Formula & Symmetry & System & expt. & Method & Remark & Result \\
\hline
PtSrBaSi & R3m & (11-20) surface, t_film = 6.4 Å & - & DFT (r2SCAN) & - & work function 2.61 eV \\
ordered InP0.75As0.25 & R3m & - & - & DFT (r2SCAN) & - & formation energy -0.38 eV/atom \\
cadmium(II) selenide & P4_2/mnm & (001) surface, t_film = 6.5 Å & bulk CdSe (P63mc): band gap = 1.7 eV (bulk) & DFT (LDA) & - & computed band gap 1.40 eV \\
PdAu3Al & C2/m & (110) surface, 11.4 Å film & - & HISS & doubtful: it includes the strain energy of another functional's geometry & surface energy 1.23 J/m2 \\